Simulation summary

DFT (PBEsol) run on Mg₂SnS₃ (Immm, orthorhombic), (010)-oriented surface, 8.2 Å thin film finished: surface energy = 0.32 J/m²
MACE-MPA-0 (machine-learned potential) run on TiSnO4 (I-4m2), (100) surface, 5.8 Å film finished: surface energy = 0.70 J/m²
DFT (PBE) run on TaNb3N4 (Imm2), (100) surface, 7.4 Å film (remark: doubtful: it includes the strain energy of another functional's geometry) finished: surface energy = 2.70 J/m²
optB88-vdW run on NiCu (P6̄m2, hexagonal), (112̄0)-oriented surface, 7.4 Å thin film (remark: doubtful: it includes the strain energy of another functional's geometry) finished: surface energy = 2.48 J/m²
PBE+D3(BJ) run on Ga₂AlP₃ (Imm2, orthorhombic), (010)-oriented surface, 5.8 Å thin film (remark: doubtful: it includes the strain energy of another functional's geometry) finished: surface energy = 1.03 J/m²
DFT (PBE) run on beta-Sn, (110)-oriented surface, 8.4 Å thin film finished: surface energy = 0.51 J/m² [lab value: Sn (I41/amd): mean surface energy = 0.685 J/m² (at the melting point)]
DFT (PBE) run on NaPd₃ (I4/mmm, tetragonal), (100)-oriented surface, 5.9 Å thin film (remark: doubtful: it includes the strain energy of another functional's geometry) finished: surface energy = 0.83 J/m²
r2SCAN+D3(BJ)-ATM+SOC run on ZrTa (Cmmm, orthorhombic), (010)-oriented surface, 9.5 Å thin film finished: surface energy = 1.93 J/m²
MACE-MPA-0+D3(BJ) (machine-learned potential) run on Mg₅ZnO₆ (Cmmm, orthorhombic), (010)-oriented surface, 6.3 Å thin film finished: surface energy = 1.23 J/m²
DFT (PBEsol) run on ordered Si₁.₅Ge₀.₅C (Cc, monoclinic), (010)-oriented surface, 15.2 Å thin film finished: surface energy = 1.50 J/m²
rev-vdW-DF2 run on ε-FeSi, (001)-oriented surface, 11.2 Å thin film (remark: doubtful: it includes the strain energy of another functional's geometry) finished: surface energy = 2.70 J/m²
DFT (PBEsol) run on Ta₂NbC₃ (I4/mmm, tetragonal), (001)-oriented surface, 13.4 Å thin film finished: surface energy = 1.69 J/m²